{"formula": "Mn2FeAl", "sg": "Imm2", "case": "(100) surface", "xc": "r²SCAN", "specific surface energy [J/m²]": 1.85}
{"formula": "Fe15GaGe4", "sg": "P4/mmm", "xc": "r²SCAN", "rigidity modulus [GPa]": 71, "Young's modulus of elasticity [GPa]": 188}
{"formula": "Ba₃Y₄O₉", "sg": "R32, No. 155", "xc": "HSE06", "bulk modulus calculated with the HSE06 hybrid functional [GPa]": 110, "modulus of rigidity from HSE06 [GPa]": 52, "E (HSE06) [GPa]": 134}
{"formula": "MgVO₃", "sg": "P1̄, No. 2", "case": "temperature: 1200", "xc": "PET-OMat corrected by r²SCAN, by classical dynamics", "mean αL (300–1200 K) from MD with a DFT-corrected interatomic potential [ppm/°C]": 10.4}
{"formula": "CaMg₂P₂", "sg": "P3̄m1, No. 164", "xc": "AFQMC on cohesion (with the RPA's size correction)", "E_coh (AFQMC) [eV per atom]": 3.52, "proportion of the cohesion energy arising from correlation effects [%]": 37}
{"formula": "ScGaO₃", "sg": "P6₃cm, No. 185", "xc": "PBE0", "formation enthalpy [eV per atom]": -2.86}
{"formula": "Zn4SeS3", "sg": "R3m", "xc": "HSE06", "calculated direct gap Eg^dir [eV]": 2.72, "bandgap calculated with spin–orbit coupling (SOC) [eV]": 2.60}
{"formula": "Ca₂TiSnGe₂O₁₀", "sg": "P1̄, No. 2", "xc": "r²SCAN", "rigidity modulus [GPa]": 59, "Young's modulus of elasticity [GPa]": 152}
{"formula": "chromium monogermanide", "sg": "P2₁3, No. 198", "xc": "r²SCAN", "formation enthalpy [eV per atom]": 0.06}
{"formula": "α-ditin pyrophosphate", "sg": "P2₁/c, No. 14", "xc": "r²SCANh", "calculated direct gap Eg^dir [eV]": 4.56, "theoretical density [g cm⁻³]": 4.02, "energy above the lowest-energy combination of other phases [meV/atom]": 16, "lab value": "Sn2P2O7 (phase not stated): density 4.009 g/cm³ (amorphous powder)"}
{"formula": "chalcopyrite magnesium germanium diarsenide", "xc": "r²SCAN", "formation enthalpy [eV per atom]": -0.36}
{"formula": "MgCu2-type PrOs₂", "xc": "the free ion's multiplets", "effective paramagnetic moment μ_eff of the isolated f-electron ion at room temperature [μ_B]": 3.6}
{"formula": "BaZn2O3", "sg": "Immm", "case": "no spin", "xc": "r²SCAN", "cell volume per atom [Å³/atom]": 13.3}
{"formula": "ThNi₅P₂", "sg": "Immm, No. 71", "xc": "r²SCAN", "formation enthalpy [eV per atom]": -0.73}
{"formula": "ditantalum carbide", "sg": "Pbcn, No. 60", "xc": "r²SCAN", "rigidity modulus [GPa]": 146, "Young's modulus of elasticity [GPa]": 373}
{"formula": "Hg₃ZnS₄", "sg": "P4̄3m, No. 215", "case": "gap: own, wavelength: 589, thickness: 500", "xc": "r²SCAN+rVV10 with independent particles and r²SCAN+rVV10's gap, at long wavelengths", "static refractive index in the independent-particle approximation": 3.01, "independent-particle birefringence Δn in the long-wavelength limit": 0.000}
{"formula": "Cd₅OS₄", "sg": "I4̄m2, No. 119", "xc": "G0W0 from HSE06", "minimum direct G0W0 band gap (HSE06 starting point) [eV]": 2.30, "Eg^dir − Eg (HSE06+G0W0) [eV]": 0.00}
{"formula": "Cs₂HgSiTe₄", "sg": "I4̄2m, No. 121", "xc": "HSE06", "calculated bandgap [eV]": 1.65}
{"formula": "Mg2ZnS3", "sg": "Cc", "xc": "r²SCAN+rVV10", "theoretical density [g cm⁻³]": 2.71, "energy above the lowest-energy combination of other phases [meV/atom]": 50, "cohesive energy (E_coh) [eV per atom]": 3.83}
{"formula": "Mn₃Co₄Ge", "sg": "R3̄m, No. 166", "xc": "r²SCAN", "rigidity modulus [GPa]": 116, "Young's modulus of elasticity [GPa]": 293}
{"formula": "diiron nitride", "sg": "P1̄, No. 2", "xc": "r²SCAN", "theoretical density [g cm⁻³]": 6.81, "energy above the lowest-energy combination of other phases [meV/atom]": 88, "cohesive energy (E_coh) [eV per atom]": 4.73, "N(EF) [per eV per atom]": 0.47, "lab value": "Fe2N (phase not stated): density 7.08 g/cm³ (X-ray density)"}
{"formula": "Sr₂BN₂F", "sg": "Pnma, No. 62", "xc": "r²SCAN+rVV10", "incompressibility [GPa]": 76}
{"formula": "Pd₂S₃", "sg": "Pmmn, No. 59", "xc": "rev-vdW-DF2", "cell volume per atom [Å³/atom]": 21.3}
{"formula": "Bi₆Cr₂O₁₅", "sg": "Ccc2, No. 37", "xc": "HSE06", "net magnetization [Bohr magnetons per atom]": 0.00}